First-principles data

At the GGA-PBEsol level, a (110) slab of tungsten dioxide in Fm-3m, cubic (8.6 Å film) shows a D(E) averaged from about 0.2 eV below to about 0.2 eV above E_F of 0.914 states/eV per atom. At the HSE12 level, a Pt-for-Fe substitution (next to 4 Fe and 4 Ga) in Ga2Co3Fe3 in Pmmm, orthorhombic (16.7% Pt) shows a D(E) averaged from about 0.4 eV below to about 0.4 eV above E_F of 0.211 states/eV per atom, a spin polarisation near the Fermi level of 10.62 %, a M_tot per cell of 25.08 μB and a largest on-site spin moment of 3.389 μB. At the GGA-PBEsol level, a Si-for-Ga substitution in Ga2TiHf2 in P4/mbm, tetragonal (1 in 12) shows a substitution energy E_sub of -1.03 eV. At the PET-OMat-S (machine-learned potential) level, KRb7H2Cl2Br4 in Cm, monoclinic shows a ΔH_f of -1.48 eV per atom. At the PET-OMat-S (machine-learned potential) level, In4AuNi2 in R-3m, rhombohedral (remark: without LO-TO splitting) shows a highest optical phonon frequency at Γ of 180 1/cm. According to PBEsol+DMFT, Ni substituting for Co in Fe2Co in I4/mmm (1 in 9) has a long-time d-shell moment in the paramagnet (maximum over sites) of 2.175 μB and a highest instantaneous on-site magnetic moment of the d electrons of 2.553 μB. According to MACE-MPA-0 (machine-learned potential), Cd substituting for In in Mg6RhIn2 in P31m (1 in 12) has a substitution energy E_sub of 0.09 eV. At the HSE06 level, Ru substituting for Sn in fluorite-type PtSn2 in Fm-3m (1 in 16) (remark: doubtful) shows a substitution energy E_sub of 1.97 eV. According to HSE06, a (11-20) slab of TlLuS2 in R-3m, rhombohedral (3.9 Å film) has a specific surface energy of 0.45 J m⁻². At the r²SCAN level, a (101) slab of Ag2Pt3 in I4/mmm, tetragonal (8.3 Å film) shows a specific surface energy of 1.51 J m⁻². As measured, MgSiN2 (Pna21) has a band gap of 5.6 eV (X-ray emission and absorption). At the DD-r2SCANH level, β-NaFeO2-type magnesium silicon nitride shows a calculated width of the largest electronic gap close to E_F of 6.643 eV and a calculated energy gap between occupied and unoccupied states of 6.643 eV. According to LDA, CdMg3KP3 in Pmm2, orthorhombic has a conduction-band effective mass of 0.37 m_e. According to GGA-PBEsol, a (101) slab of InPd4Y5 in P4/mmm, tetragonal (13.7 Å film) has a D(E) averaged from about 0.2 eV below to about 0.2 eV above E_F of 0.619 states/eV per atom. According to SevenNet-l3i5 (machine-learned potential), a Ga-for-Al substitution in AlCoRuTa in F-43m, cubic (1 in 8) has a substitution energy E_sub of 0.97 eV. According to r²SCAN, the (100) surface of Sc5Al3 in I4/mmm (10.9 Å film) has a D(E) averaged from about 0.2 eV below to about 0.2 eV above E_F of 1.089 states/eV per atom. According to HSE06, a film with its surfaces parallel to the (001) planes of europium orthovanadate (about 11 Å thick, with S for the outermost O) (remark: doubtful: the run may have ended in a false, metastable or unconverged electronic or spin state) has a calculated VBM–CBM gap of 0.00 eV. In experiments on GeTe (R3m), the electron affinity is 4.2 eV (2e+20 carriers per cm³, from Al-Al2O3-GeTe junction, tunnelling). At the LDA level, a sheet of GeTe in P212121 (1 layer) shows an E_vac − E_CBM of 3.77 eV. At the B3LYP level, a Na-for-Ga substitution (site 1 of 3) in Ga7Te10 in R32, rhombohedral (1 in 14) shows a calculated width of the largest electronic gap close to E_F of 1.595 eV and a calculated energy gap between occupied and unoccupied states of 1.595 eV. At the r2SCAN+D3(BJ)-ATM level, P substituting for O (2-fold site) in InSeO3F in P21/m (1 in 12) shows a substitution energy E_sub of 4.80 eV. At the SCAN+rVV10 level, RhTiAs in F-43m, cubic shows a calculated VBM–CBM gap of 1.11 eV. According to WC, a (11-20) slab of ordered Al0.5Ga0.5N in P3m1, trigonal (6.3 Å film) has an E_vac − E_VBM of 5.81 eV. At the r²SCAN level, YSc5Ga2O2 in Amm2 shows a volume per atom of 17.4 Å³/atom. At the r2SCAN+rVV10 level, a neutral O vacancy (5-fold site) in SrAuO2 in C2/m (24-atom cell, from the pure elements) (remark: doubtful: it includes the strain energy of another functional's geometry) shows a defect formation enthalpy ΔH_f of 2.68 eV. At the HSE06 level, a film with its surfaces parallel to the (10-10) planes of Ga5Ba (about 8 Å thick, with Pt for the outermost Ga) (remark: doubtful) shows a D(E) averaged from about 0.2 eV below to about 0.2 eV above E_F of 0.352 states/eV per atom. According to rev-vdW-DF2, a (110) slab of ZrHf2Mg in P4mm, tetragonal (10.9 Å film) has a calculated VBM–CBM gap of 0.00 eV. In the lab, bulk BaF2 (fluorite, Fm-3m) shows a smallest direct gap of 11.0 eV (single crystal, Γ15-Γ1 interband transition, above exciton peak, reflection spectra). According to r2SCAN+rVV10, a (110) slab of cubic barium fluoride in Fm-3m, cubic (8.7 Å film) has a calculated minimum direct band gap of 6.372 eV. At the HSE06 level, NbTi in P4/mmm, tetragonal shows a calculated VBM–CBM gap of 0.00 eV. At the PBEsol+DMFT level, LN-type zinc metatitanate shows a long-time d-shell moment in the paramagnet (maximum over sites) of 0.000 μB and a highest instantaneous on-site magnetic moment of the d electrons of 1.165 μB. According to vdW-DF-C09, a (001) slab of IrPTe in P2_1/c, monoclinic (12.1 Å film) has an E_vac − E_CBM of 4.56 eV. At the HSE06 level, a Ni-for-Ge substitution (site 1 of 2) in Pd2Ge in P31m, trigonal (1 in 9) shows a D(E) averaged from about 0.4 eV below to about 0.4 eV above E_F of 0.233 states/eV per atom, a spin polarisation near the Fermi level of -0.77 %, a M_tot per cell of 1.982 μB and a largest on-site spin moment of 1.618 μB. According to PET-OMat-S (machine-learned potential), a neutral H interstitial in Mn2CuGe in P4/mmm (32-atom cell, from the pure elements) has a defect formation enthalpy ΔH_f of -0.15 eV. At the GGA-PBEsol level, a (100) slab of PtIr in P4/nmm, tetragonal (8.2 Å film) shows a specific surface energy of 2.85 J m⁻².